Simulation summary

- third saddle point along the reaction path for Zr–O bond rupture by HF in water-solvated Zr(OH)3-OZr(OH)3 (cluster model for ZrO2), 4 further explicit waters, etchant at 1 mol/L, a path on which the metal first binds the new group; at this point: 2 H transfers: B3LYP-D4/C-PCM interatomic distance r(Zr-O) for the bond to the departing group 2.306 Å, magnitude of the imaginary wavenumber 696 1/cm